First-principles data

Crystal	System	Method	Remark	Infrared intensity per cell for polarization perpendicular to the surface [km/mol]
α-cristobalite SiO2(101) surface with 4.9 single silanol groups per nm²	band of the Hf-O stretch of OH bonded to two Hf (mixed with the skeletal bend at Hf bonded to three Cl and two O; one mode per cell) at the reacting site after the step Hf-O-H* + HfCl4 → Hf-O-HfCl3* + HCl (earlier: HfCl4 binds at O-H and loses Cl as HCl, then H2O replaces the grafted group's Cl with OH, releasing HCl (three times)), in-plane cell area of 1.6 nm²	r2SCAN+rVV10	not checked against measurements; the product may have lower forms	0.6